Computed values

[r2SCAN+rVV10] clean (0001) surface of ruthenium, Ti atom (in ClTi; bonded to Cl, and to 3 Ru of the surface) of the adsorbed product of the step TiCl2* → TiCl* + Cl* (earlier: TiCl4 dissociates at its bond to Cl, then the fragment gives Cl to the face), adsorbed at a surface density of 0.99 × 10¹⁴ per cm² (remark: the product may have lower forms): d(Ti–Cl) = 2.24 angstrom, closest Ti–Ru contact distance to the surface = 2.37 angstrom, longest Ti–Ru bond length to the surface = 2.54 angstrom, Δz above the uppermost heavy atom of the adsorbate-free surface = 1.9 angstrom